compound & symmetry & system & theory & result \\
\hline
Hf1 Mg1 O5 Si1 & Cc, #9 & external pressure of 4 GPa & DFT (PBEsol) & volume 12 Å³ per atom \\
Cs1 I6 Lu1 Rb2 & R3, #146 & - & SOGGA & formation energy -1.6 eV per atom \\
NaZr2BiTe2 & R-3m & - & DFT (r2SCAN) & density of states within about 0.2 eV of the Fermi level 0.391 states/eV per atom \\
Ge3 Pb1 Te8 & P422, #89 & - & DFT (PBEsol) & volume 28 Å³ per atom \\
Ga1 Mg3 O6 Sc1 & R3m, #160 & - & r²SCAN+D3(BJ)-ATM & mean electron effective mass 0.52 electron masses \\
strontium digallide & P6/mmm, #191 & constrained to the LaGa$_{2}$ lattice & DFT (r2SCAN) & mean distance to the nearest neighbour 2.768 Å; mean distance from the Sr site to its 12 nearest neighbours 3.346 Å \\
Mg3 Pt2 Sc3 & P$\bar{6}$2m, #189 & - & optB88-vdW & formation energy -0.7 eV per atom \\
Ag3 V2 Zn1 & P4/mmm, #123 & constrained to the V$_{2}$Pt$_{3}$Zn lattice & hybrid DFT (HSE06) & computed band gap 0.0 eV \\